DFT results

LiNdSe2 (R-3m) by r²SCAN+rVV10 (remark: 4f levels left out) => calculated bandgap energy 1.62 eV
Nb2O5 (P21212) by HSE06 => calculated bandgap energy 3.27 eV; vs measured: Nb2O5 (phase not stated): band gap 3.48 eV
ordered MgSe0.5S1.5 (P2_1) by evGW0 => calculated bandgap energy 4.02 eV
F3 H2 N1 Zn2 (P2_1) by HSE06 => calculated bandgap energy 5.40 eV
Mg1 Mn1 S8 Sc4 (F-43m) by r2SCAN => calculated bandgap energy 1.48 eV
Li31MnO8SeCl15 (P4mm) by r2SCAN => calculated bandgap energy 2.72 eV
Al1 Mo1 O5 (C2/c) by r²SCAN+U => calculated bandgap energy 1.74 eV
Co5 Ni10 O16 (C2) by r²SCAN+U => calculated bandgap energy 1.32 eV